Simulation summary

r2SCAN gives an O vacancy with added H near the interface of amorphous La2O3 on amorphous SiO2 (2.4 Å into the amorphous La2O3 from interface 1) (remark: one site in one model; a lower structure may be missing; the passivant doesn't stay bonded at the defect; an unsure charge correction; its depth differs with its charge; includes a wider rearrangement of the stack; not checked against measurements) an Eb(H) referenced to H interstitial 5.5 Å inside a-La₂O₃, bound > 0, EF = midgap of a-La₂O₃ of 0.16 eV.